{"formula": "CoAgCu2", "sg": "No. 25", "case": "Co_Cu (q = 0) center (site 1 of 2), 32-atom supercell, referenced to the pure elements", "xc": "DFT-PBEsol", "formation enthalpy [eV]": 0.27}
{"formula": "cubic perovskite RbMgF3", "sg": "Pm-3m", "case": "neutral Rb vacancy, 40-atom cell, from the pure elements", "xc": "DFT-r2SCAN", "formation enthalpy [eV]": 7.34}
{"formula": "TaNb5AsP5", "sg": "No. 8", "case": "P_i (q = 0) center, 36-atom supercell, referenced to the pure elements", "xc": "SevenNet-l3i5 (machine-learned potential)", "formation enthalpy [eV]": 2.44}
{"formula": "ordered Sn0.1Ge0.9", "sg": "No. 160", "case": "Sn_Ge (q = 0) center (site 3 of 9), 30-atom host supercell, Sn-rich regime", "xc": "DFT-PBE", "remark": "doubtful: it includes the strain energy of another functional's geometry", "formation enthalpy [eV]": 0.41}
{"formula": "HfTe2", "sg": "No. 164", "case": "Li_i (q = 0) center, in-plane strain: +1.2% biaxial, plane: (0001), cell size: 27 atoms, μ_Te at the Te-rich limit", "xc": "SevenNet-0 (machine-learned potential)", "remark": "doubtful: it includes the strain energy of another functional's geometry", "formation enthalpy [eV]": -1.14}
{"formula": "LiAlS2", "sg": "No. 156", "case": "Li_i (q = 0) center, 36-atom supercell, referenced to the pure elements", "xc": "SCAN", "remark": "doubtful: it includes the strain energy of another functional's geometry", "formation enthalpy [eV]": -0.01}
{"formula": "InGaAl5As7", "sg": "No. 1", "case": "V_As (q = 0) center (site 7 of 7), 28-atom supercell, referenced to the pure elements", "xc": "DFT-PBEsol", "remark": "doubtful: it includes the strain energy of another functional's geometry", "formation enthalpy [eV]": 3.88}
{"formula": "ordered In0.5Ga0.25Al0.25N", "sg": "No. 6", "case": "Al_i (q = 0) center, 32-atom supercell, referenced to the pure elements", "xc": "DFT-PBE", "remark": "doubtful: it includes the strain energy of another functional's geometry", "formation enthalpy [eV]": 4.63}